Simulation summary

With HSE06 at r²SCAN's lattice, we obtain for a N substitutional (N_Si) in silicon-I (C3v-symmetric defect, net charge 0) a mean distance from N to 3 Si neighbours (for the defect's N, 64-site cell, one k-point) of 1.849 Å.